Computed values

PET-OMat-S (machine-learned potential) run on BaEu2Cu6Al3 [C2/m], biaxial ε∥ = +1.2%, (010) plane finished: volume = 21 Å³/atom
DFT-r2SCAN run on MgSnZnSe3 [P3m1] finished: energy of formation = -0.8 eV/atom